compound; space group; case; functional; result
Ta2LaLiO7; I-4m2; -; DFT-r2SCAN; bulk modulus 79 GPa
GaNa3GeO5; Pna2_1; -; r2SCANh; formation energy -1.98 eV/atom
AuNaK2Te2; Ibam; -; DFT-PBE; "density 3.89 g/cm³; energy above competing phases 51 meV/atom; cohesive energy 2.59 eV/atom"
Sc4CSb2; I4/mmm; no spin; DFT-r2SCAN; formation energy -0.99 eV/atom
SnPdZr; F-43m; -; DFT-r2SCAN; net magnetic moment 0.00 μB/atom
Fe2AlO4 spinel; Fd-3m; -; DFT-PBE; "largest atomic moment 3.66 μB; magnetisation 1.44 T; size of the spin polarisation at Fermi level 100 %; lead of parallel spins over the best other order 11 meV per magnetic atom"
TlKI2; P-6m2; -; DFT-r2SCAN; calculated band gap 3.53 eV
Ni3Ba2Sb4; Ibam; -; r2SCAN+rVV10; net magnetic moment 0.00 μB/atom